Simulation summary

mercury beryllium telluride (HgBeTe2) (Pmc21) was studied in r²SCAN+rVV10 and r²SCAN, where its largest longitudinal e equals 0.10 C/m², its largest longitudinal d equals 2.0 pC/N, its largest shear d equals 4.5 pC/N, its size of hydrostatic d equals 1.1 pC/N, its largest longitudinal g equals 16.9 mV m/N and its largest thickness coupling k2 equals 0.1 %.